DFT results

crystal  symmetry  functional  bulk modulus K [GPa]
Mg2NiAl3  P63/mmc  SevenNet-l3i5 (machine-learned potential)  78